DFT results

According to HSE06 hybrid DFT, a Ca-on-Ga substitution paired with a Cd-on-Ga substitution (Ca_Ga–Cd_Ga) in GaN (charge +1, spin 3/2, about C1 symmetry, nucleus: Ga with 4 N at 1.91 to 1.95 Å, 4.09 Å from the atom with the most spin) (remark: a state with opposed spins is lower; the ground state is unsure; the isotropic part lacks core polarization) has an isotropic hf interaction constant a of ⁶⁹Ga of -33.1 MHz and a ⁶⁹Ga anisotropic hyperfine parameter b (A∥ = a + 2b) of 0.42 MHz.